[LDA] LaYTa2O8 [C2]: formation energy per atom = -3.61 eV per atom